DFT results

According to DFT (LDA), the neutral Al self-interstitial in Y4AlCl5 (yttrium aluminum chloride) in No. 2 (30-atom cell, from the pure elements) (remark: doubtful: it includes the strain energy of another functional's geometry) has a formation enthalpy of 0.77 eV.

At the DFT-PBEsol level, the (10-10) facet of Ga3N2P in No. 157 (10.2 Å film) shows a surface energy of 0.60 J m-2.

According to DFT (LDA), Cd substituting for Ti in L12 TiAl3 in Pm-3m (25% Cd) has an electronic DOS in a window of about ±0.4 eV centered on the Fermi energy of 0.463 states/eV per atom.

According to r2SCAN+rVV10, Sb replacing Si in Pd5Si (palladium silicide) in No. 63 (1 in 6) has a substitutional energy of 1.24 eV.

At the DFT (LDA) level, CsS3 (cesium sulfide) in No. 2 shows a calculated band gap of 1.68 eV.

According to DFT-PBEsol, the Ru-Rh-Ga compound RuRh2Ga3 in No. 164 has an electronic DOS in a window of about ±0.4 eV centered on the Fermi energy of 0.249 states/eV per atom.

At the DFT-r2SCAN level, a neutral S vacancy (next to 2 Mo and 1 Ta) in ZrTa2MoS8 in Pmm2 (24-atom cell) shows an electronic DOS in a window of about ±0.4 eV centered on the Fermi energy of 0.313 states/eV per atom, a spin polarisation near the Fermi level of 9.38 %, a cell spin magnetic moment of 2.192 Bohr magnetons and a largest atomic spin magnetic moment of 0.382 Bohr magnetons.

According to DFT-HSE06, a neutral Mn vacancy in Mn-Pd-In compound MnPd6In in No. 123 (32-atom cell, from the pure elements) (remark: doubtful: it includes the strain energy of another functional's geometry) has a formation enthalpy of 3.31 eV.

At the DFT-HSE06 level, a film, in (110) orientation, of Pt-Pd compound Pt8Pd (about 12 Å thick ({100} on the underlying cubic axes), with Ir for the outermost Pt) shows an electronic DOS in a window of about ±0.2 eV centered on the Fermi energy of 0.815 states/eV per atom.

According to DFT-PBEsol, a neutral La-on-Mg antisite in MgLa2Cu3Zn4 in P-4m2 (40-atom cell, from the pure elements) has a formation enthalpy of 0.18 eV.

According to DFT-r2SCAN, HfZrTiPtAu2Al3 in Pm has an electronic DOS in a window of about ±0.4 eV centered on the Fermi energy of 0.409 states/eV per atom and an excess enthalpy over a mechanical mixture of Amm2 HfZr2PtAu2Al3 and Amm2 HfTi2PtAu2Al3 of 1.237 meV per atom.

At the DFT-r2SCAN level, the (100) surface of Ta4Cr in I4/m (10.8 Å film) shows a work function Φ of 4.00 eV.

At the vdW-DF3-opt1 level, As replacing Se (site 1 of 3) in ordered W0.25Mo0.75Se1.5Te0.5 in No. 8 (1 in 12) shows a substitutional energy of 1.33 eV.

At the DFT-PBEsol level, the (11-20) facet of ordered In0.5Al0.5P0.75As0.25 in No. 156 (6.1 Å film) shows an E_vac − E_VBM of 5.55 eV.

At the r2SCAN+rVV10 level, Ca2Co4Ga5Ge (calcium cobalt gallium germanide) in No. 1 (far pair) shows an electronic DOS in a window of about ±0.4 eV centered on the Fermi energy of 0.591 states/eV per atom and a pair interaction energy E_int (negative values indicate attraction) of -0.164 eV.

According to SG4, Au replacing Ni in CuAl2-type Ta2Ni (1 in 8) has an electronic DOS in a window of about ±0.4 eV centered on the Fermi energy of 0.895 states/eV per atom.